Simulation summary

1. nitrogen substituting for oxygen near the interface of amorphous HfO2 on amorphous In3GaZn2O8, site with 3 In and 1 Zn neighbors in amorphous In3GaZn2O8, 2.6 Å away from interface 1: DFT-r2SCAN (remark: one site in one model; includes a wider rearrangement of the stack; the same calculation in HSE06 missed its lab check) effective correlation energy U (charge +1) -0.16 eV, effective correlation energy U (charge 0) -0.01 eV
2. C on Si's site near the interface of SiO2 on the polar faces of 4H-SiC (model 3), 0.8 Å into the 4H-SiC from interface 1, the Si face, (0001), of 4H-SiC against SiO2, at a site bonded to 3 C + 1 O: TASK (remark: one site in one model; the same calculation in HSE06 missed its lab check) transition level above valence band of 4H-SiC (0/-1) 1.54 eV, transition level above valence band of 4H-SiC (-1/-2) 2.74 eV
3. a shorted capacitor of polar (Pca21) Hf0.5Zr0.5O2 (001) between Ti-ended TiN(111) electrodes, 8 cation planes thick, ordered alloy, rock-salt TiN strained to fit the film, abrupt single-domain model, polarization counted from cubic fluorite, with Al in place of the metal of the electrode's first plane at its top interface, polarized away from the top interface: r2SCAN+rVV10 (remark: not checked against measurements; the film became distorted at an interface) out-of-plane polarization in the film's middle as a share of the bulk's 94 %
4. β-Ga2O3, lithium–titanium defect pair (Li_Ga–Ti_Ga), charge 0, spin 1/2, on the Ga site with 4 O at a mean 1.84 Å and the Ga site with 6 O at a mean 2.00 Å, about C1 symmetry, nucleus: Ga with 6 O at 1.92 to 2.08 Å, 2.01 Å from the atom with the most spin: PBEsol on HSE06 geometries (remark: the sign means little, as η is near 1) quadrupole coupling eQVzz/h of ⁶⁹Ga -6.91 MHz
5. reactant complex of the gas-phase ligand exchange Ir(EtCp)(CO)2 + Al(CH3)3 → Ir(CH3)(CO)2 + Al(EtCp)(CH3)2, multiplicity = 1: ωB97X-D3(BJ) Ir-C distance (bond that the reaction breaks) 2.23 Å, Ir-C Mayer bond order (bond that the reaction breaks) 1.84, Al-C distance (bond that the reaction breaks) 1.98 Å, Al-C Mayer bond order (bond that the reaction breaks) 1.04, Ir-C distance (bond that the reaction forms) 3.65 Å, Ir-C Mayer bond order (bond that the reaction forms) 0.00
6. Mg diffusion along the Σ3 (112)[1-10] symmetric tilt grain boundary in bcc Mo: DFT-PBEsol (remark: the same calculation in r2SCAN missed its lab check) segregation energy from its most stable site in bulk Mo (negative if bound) 0.02 eV
7. amorphous Ga-Zn-O with Ga:Zn = 2:1, Ga atom (bonded to 4 O; 3.79 Å from the defect) at an O vacancy (charge 0; the missing O was bonded to 3 Ga; nearest metals Ga at 1.5 Å, Ga at 1.9 Å, Ga at 2.2 Å, Ga at 3.1 Å and Zn at 3.4 Å): LAK on r2SCAN geometries (remark: such values missed their lab check; a learned potential made the glass; includes a lasting rearrangement of the glass) quadrupole coupling C_Q of ⁷¹Ga 7.4 MHz
8. F-43m InSb containing 9.0×10²⁰ cm⁻³ of Cd_In defects (6.25% of In sites), periodically arranged neutral impurities, cell dimensions from r2SCAN+rVV10 for the undoped crystal, no spin-orbit interaction: LAK on r2SCAN geometries (remark: the same calculation in HSE06 missed its lab check) calculated change in the band gap on doping (between the host-like band edges) 0.008 eV
9. α-In2Se3-type monolayer of In2S2Se (S-In-Se-In-S from the bottom), whole-cell coherent switching, frozen lattice: DFT-PBEsol (remark: not checked against measurements) switching barrier 17.52 meV per 5-atom cell
10. amorphous In-Ga-Zn-O (In:Ga:Zn = 3:1:1), Ga atom (bonded to 4 O; 3.98 Å from the defect) at an O vacancy (charge +2; the missing O was bonded to 4 In; nearest metals In at 2.2 Å, In at 2.6 Å, In at 2.7 Å, In at 3.1 Å and In at 3.6 Å): LAK on r2SCAN geometries (remark: such values missed their lab check; a learned potential made the glass) quadrupole coupling C_Q of ⁷¹Ga -23.1 MHz
11. gaseous Pt(CH3CH2O)(CH3)2Cp: ωB97X-D3(BJ) dipole moment 3.37 D
12. amorphous In-Ga-Zn oxide (In:Ga:Zn = 4:1:1), O atom (bonded to 4 In; 3.30 Å from the defect) at an O vacancy holding two H (charge +2; as one H on metal and a hydroxyl; the missing O was bonded to 4 In; nearest metals In at 2.1 Å, In at 2.3 Å, In at 2.5 Å, In at 2.6 Å and Ga at 3.3 Å): DFT-r2SCAN (remark: such values missed their lab check; a learned potential made the glass) quadrupole coupling C_Q of ¹⁷O 3.00 MHz, field-gradient asymmetry η 0.58